SiO2(101) (α-cristobalite, 4.9 single silanols/nm²), band of the symmetric C-H stretch of CH3 bonded to N (2 modes per cell) at the reacting site after the step O-HfCl3* + Me2NNH2 → O-HfCl2(NHNMe2)* + HCl (earlier: HfCl4 binds at O-H and loses Cl as HCl), 1.6 nm² supercell by rev-vdW-DF2 (remark: the product may have lower forms) -> average bond length for the stretching mode 1.105 angstrom
H-passivated Si(100)-2×1 surface made up of H–Si–Si–H dimers, band of the Si-Cl stretch of Cl bonded to Si (one mode per cell) at the reacting site after the step Si-H* + HfCl4 → Si-Cl* + HfHCl3, 1.2 nm² supercell by rev-vdW-DF2 (remark: the product may have lower forms) -> average bond length for the stretching mode 2.102 angstrom
hydroxylated m-ZrO2(001) with 7.5 bridging OH/nm², band of the symmetric C-H stretch of CH3 bonded to Si (3 modes per cell) at the reacting site after the step O-H* + SiMe3(NMe2) → O-SiMe3* + HNMe2, 1.1 nm² supercell by r2SCAN+rVV10 (remark: the product may have lower forms) -> average bond length for the stretching mode 1.095 angstrom, longitudinal interatomic force constant (Cartesian IFC) of the bond 29.9 eV/Å²
Ir(111), with a quarter layer of O in fcc hollows (2×2), band of the antisymmetric Ru-C stretch of CH bonded to two C and Ru (mixed with the skeletal bend at C bonded to three C and Ru; skeletal bend at CH bonded to two C and Ru; the lower in wavenumber of 2 such; one mode per cell) at the reacting site after the step Ru(EtCp)2 → C14H17Ru* + H* (Ru(EtCp)2 dissociates at a C-H bond of an ethyl's CH3), 1.0 nm² supercell by DFT-PBEsol (remark: the product may have lower forms) -> average bond length for the stretching mode 2.165 angstrom